DFT results

Crystal  Symmetry  System  measured  Functional  Remark  Total (electronic + ionic) dielectric constant
AlGa3PAs3  #25  -3% biaxial strain in the (001) plane  -  r2SCAN  -  11.8
chalcopyrite AlGaP2  -  -  -  PBEsol  -  11.5
AlGa2P2As  #119  -  -  PBEsol  -  12.7
AuKC2  #131  +2.4% biaxial strain in the (001) plane  -  PBEsol  -  10.2
InS  Pnnm  +1% biaxial strain in the (001) plane  -  PBEsol  -  18.5
Be2SeTe  #115  -  -  r²SCAN+D3(BJ)-ATM  -  8.0
cubic HfSrO3  #221  at 10 GPa  HfSrO3 (Pnma) at ambient pressure: static permittivity 28 (single crystal)  BLYP  -  189.9
Sr4N2HBr  #166  -  -  PBEsol  -  17.9
ZnMg3Te4  #215  -  -  r2SCAN  -  8.1
wolframite-type MoMgO4  -  at 6 GPa  MoMgO4 (C2/m) at ambient pressure: static permittivity 7.07 (ceramic, microwave frequency)  r²SCAN+D3(BJ)  -  13.6
MgCdZnSe3  R3m  -  -  PBEsol  doubtful  9.6
FrKF2  R-3m  -2.4% biaxial strain in the (0001) plane  -  r2SCAN  -  7.5